Calculated properties

Pb6Bi2Po2S7 (R-3m) / r²SCAN+rVV10 / field gradient Vzz (Bi): 0.98 ×10²¹ V/m² / field gradient's asymmetry (Bi): 0.00 / quadrupole coupling size (Bi): 10.0 MHz / highest NQR line (Bi): 1.67 MHz / field gradient Vzz (Po): 15.6 ×10²¹ V/m² / field gradient's asymmetry (Po): 0.00
Sn<sub>2</sub>Pb<sub>3</sub>SrSe<sub>6</sub> (C2/m, No. 12) / r²SCAN+rVV10 / field gradient Vzz (Sr): 0.88 ×10²¹ V/m² / field gradient's asymmetry (Sr): 0.39 / quadrupole coupling size (Sr): 6.48 MHz / highest NQR line (Sr): 1.07 MHz / field gradient Vzz (Sn): -0.28 ×10²¹ V/m² / field gradient's asymmetry (Sn): 0.93
TiGaCs<sub>2</sub>Cl<sub>6</sub> (Immm, No. 71) / r²SCAN+U+rVV10 / field gradient Vzz (Cs): -0.74 ×10²¹ V/m² / field gradient's asymmetry (Cs): 0.47 / quadrupole coupling size (Cs): 0.062 MHz / highest NQR line (Cs): 0.013 MHz / field gradient Vzz (Ga): -0.37 ×10²¹ V/m² / field gradient's asymmetry (Ga): 0.15
SnRu<sub>2</sub>Ge (P4/mmm, No. 123) / r2SCAN meta-GGA / field gradient Vzz (Ge): -0.58 ×10²¹ V/m² / field gradient's asymmetry (Ge): 0.00 / quadrupole coupling size (Ge): 2.76 MHz / highest NQR line (Ge): 0.460 MHz